Calculated properties

rigid-ion Morse (force field) gives the (110) face of thortveitite (scandium disilicate) (thickness t = 10.1 Å) a surface energy of 1.15 J/m2.
MACE-MPA-0 (machine-learned potential) gives the (010) surface of GeSiO4 [Cc] (8.9 Å film) a surface energy of 1.46 J/m2.
LDA gives the (100) face of theta-aluminium oxide [C2/m, #12] (thickness t = 11.4 Å) a surface energy of 0.90 J/m2. As measured, Al2O3 (phase not stated) has a mean surface energy of 0.905 J/m² (face).
optB88-vdW predicts that the (010) face of Ge2STe [Cm, #8] (thickness t = 8.1 Å) (remark: doubtful: it includes the strain energy of another functional's geometry) has a surface energy of 0.39 J/m2.
PET-OMat-S (machine-learned potential) predicts that the (10-10) surface of RbMnBr3 [P63/mmc] (13.2 Å film) has a surface energy of 0.05 J/m2.
PBEsol gives the (11-20) face of In2PSb [P3m1, #156] (thickness t = 8.7 Å) a surface energy of 0.38 J/m2.
SevenNet-l3i5 (machine-learned potential) gives the (100) face of AlFeF5 [Immm, #71] (thickness t = 3.6 Å) a surface energy of 0.43 J/m2.
r2SCAN gives the (010) face of TiZrN2 [Pmmn, #59] (thickness t = 4.4 Å) (remark: doubtful: it includes the strain energy of another functional's geometry) a surface energy of 1.45 J/m2.
non-SCC DFTB (tight binding) predicts that the (001) face of B1 silicon carbide (thickness t = 12.2 Å) has a surface energy of 0.95 J/m2. Experimentally, SiC (phase not stated) has a mean surface energy of 2.8 J/m² (ceramic).
PW91 gives the (11-20) face of RuMoN2 [P63/mmc, #194] (thickness t = 5.8 Å) (remark: doubtful: it includes the strain energy of another functional's geometry) a surface energy of 1.77 J/m2.
r²SCAN+SOC gives the (11-20) face of Al4CuPt [R-3m, #166] (thickness t = 8.2 Å) (remark: doubtful: it includes the strain energy of another functional's geometry) a surface energy of 1.49 J/m2.
SevenNet-l3i5 (machine-learned potential) gives the (11-20) face of delta-tungsten carbide (thickness t = 8.8 Å) a surface energy of 4.94 J/m2. Experiment gives WC (P-6m2) a mean surface energy of 2.8 J/m².
PET-MAD-S 1.6 (machine-learned potential) gives the (110) surface of SrB6 [Pm-3m] (11.9 Å film) a surface energy of 3.25 J/m2.
PBE gives the (100) face of GaIn3Te4 [I-42m, #121] (thickness t = 16.4 Å) (remark: doubtful: it includes the strain energy of another functional's geometry) a surface energy of 0.14 J/m2.
PET-OMAD-S (machine-learned potential) predicts that the (010) surface of WSiGe [Cmmm] (11.9 Å film) has a surface energy of 1.91 J/m2.
MACE-MPA-0 (machine-learned potential) gives the (101) face of copper(II) oxide [P42/mmc, #131] (thickness t = 7.7 Å) a surface energy of 0.53 J/m2.
PBEsol gives the (110) face of CrMo2 [I4/mmm, #139] (thickness t = 10.9 Å) (remark: doubtful) a surface energy of 3.21 J/m2.
r2SCAN predicts that the (11-20) surface of Ti2TaW3 [P3m1] (4.5 Å film) has a surface energy of 2.75 J/m2.
r²SCAN+rVV10 gives the (110) face of Pb4SSe3 [P4/mmm, #123] (thickness t = 12.1 Å) (remark: doubtful: it includes the strain energy of another functional's geometry) a surface energy of 0.34 J/m2.
RPBE gives the (111) surface of fluorite-type PtAl2 [Fm-3m] (17.0 Å film) (remark: doubtful: it includes the strain energy of another functional's geometry) a surface energy of 1.10 J/m2.
PET-OMAD-S (machine-learned potential) predicts that the (100) face of Ga2PAs [Pmn21, #31] (thickness t = 5.9 Å) has a surface energy of 0.70 J/m2.
LAK predicts that the (010) face of demicheleite-(I) (bismuth sulfide iodide) [Pnma, #62] (thickness t = 4.2 Å) (remark: doubtful: it includes the strain energy of another functional's geometry) has a surface energy of 0.17 J/m2.
PBEsol gives the (100) face of Fe2YSi2 [I4/mmm, #139] (thickness t = 5.9 Å) (remark: doubtful) a surface energy of 2.63 J/m2.
PET-OMat-S (machine-learned potential) predicts that the (001) face of B20 cobalt monosilicide [P213, #198] (thickness t = 6.6 Å) has a surface energy of 1.90 J/m2.